Simulation summary

At the ωB97M-V/SMD//B3LYP-D4 level, the first intermediate in the aqueous cleavage of the Si-Ge bond of SiHF2-GeH3 (a cluster model of SiGe) by OH⁻ (3 further explicit waters, etchant at 1 mol/L, associative path; at this point: adduct) shows a Si-Ge Wiberg bond order (bond to the leaving group) of 0.88, an intrinsic atomic orbital charge on the central Si of 1.36 e, an intrinsic atomic orbital charge on the leaving Ge of 0.10 e and a Si-O Wiberg bond order (new bond) of 0.67.
According to DFT (r2SCAN), a Zn atom (neighbours O at 1.94, 1.97, 2.09 and 2.49 Å; nearest metal In at 2.92 Å; 2.02 Å from the defect) at an O vacancy (charge +1; the missing O was bonded to 1 In, 1 Ga and 1 Zn; nearest metals Ga at 1.7 Å, Zn at 2.0 Å, In at 2.5 Å, Ga at 3.1 Å and In at 3.5 Å) in amorphous In-Ga-Zn oxide (In:Ga:Zn = 1:3:2) (remark: not checked against measurements; a learned potential made the glass; the isotropic part lacks core polarization; this form is never the stable one in HSE06) has an isotropic ⁶⁷Zn hyperfine coupling of 93.0 MHz, a principal ⁶⁷Zn hyperfine value (smallest in size) of 84.0 MHz, a principal ⁶⁷Zn hyperfine value (middle in size) of 87.0 MHz and a principal ⁶⁷Zn hyperfine value (largest in size) of 107 MHz.
At the hybrid DFT (HSE06) level, the (Zn_Si + C_Si) complex in c-Si (0 charge state, spin-1, near-C_3v symmetry) shows a net spin on all the C atoms of 0.01 electrons, a net spin on all the Si atoms of 1.75 electrons and a net spin on all the Zn atoms of 0.23 electrons.
At the r2SCAN-D4//ωB97X-D3(BJ) level, the reaction ZrHCl(g) + e⁻ → ZrH⁺(g) + Cl⁻(g) + e⁻ (remark: not checked against measurements) shows a thermochemical threshold energy at 0 K of 8.40 eV.
According to hybrid DFT (HSE06), Ge on Al's site next to a vacancy of Al in α-Al2O3 [R-3c] (charge -1, spin 1/2, about C1 symmetry, nucleus: Al with 6 O at 1.84 to 1.99 Å, 1.99 Å from the atom with the most spin) has a quadrupole coupling eQVzz/h of ²⁷Al of 4.70 MHz, a field-gradient asymmetry η of 0.56, a net spin on the atom (in its Voronoi cell) of -0.006 electrons, a net s spin on the atom (in its PAW sphere) of -0.001 electrons, a net p spin on the atom (in its PAW sphere) of -0.003 electrons and a net d spin on the atom (in its PAW sphere) of -0.002 electrons.
According to optB88-vdW//r2SCAN+rVV10, the reaction NH2* + benzotriazole → C6H4N3* + NH3 on non-crystalline Si3N4 with 4.3 surface NH2 and 4.3 surface NH per square nanometer (1.16 nm² supercell) (remark: not checked against measurements; its edge-sharing tetrahedra may be unusually reactive; one patch of a glass that a learned potential made; the slab has a lower form) has a reaction energy (from the separated reactants to the adsorbed products) of -0.84 eV, a reaction energy (from the separated reactants to the separated products) of -0.30 eV and a desorption energy of the gaseous product of 0.54 eV.
At the rev-vdW-DF2 level, CH3N(CH)CH2 on the Al/Ir-terminated (110) surface of IrAl shows a net Bader charge on the adsorbate of -0.12 e, a work function change on adsorption (one adsorbate per 1.02 nm²) of -1.20 eV and a highest harmonic wavenumber of the adsorbate of 3047 cm-1.
According to r2SCAN-D4//rev-vdW-DF2, solid C8H28N8Si (SMILES CN(C)N[Si](NN(C)C)(NN(C)C)NN(C)C) (molecular crystal, space group P2/c, Z = 4 in the primitive cell) (remark: the same calculation in rev-vdW-DF2 missed its lab check on differences between like compounds) has a static sublimation energy (no vibrations) of 117.9 kJ/mol, a sublimation enthalpy at 298 K (estimated as the static energy minus 2RT) of 112.9 kJ/mol and a D4 dispersion part of the static sublimation energy of 66.0 kJ/mol.